an O vacancy with added H near the interface of amorphous SiO2 on amorphous InGaZnO4 (5.6 Å into the amorphous SiO2 from interface 1) was studied in HISS (remark: one site in one model; the passivant doesn't stay bonded at the defect; an unsure charge correction; its depth differs with its charge; not checked against measurements), where its H binding energy with E_F at the valence band edge of a-InGaZnO₄ (free-atom reference, positive = bound) equals 5.95 eV and its dissociation energy for release of a free H atom, E_F at midgap of a-InGaZnO₄ equals 4.17 eV.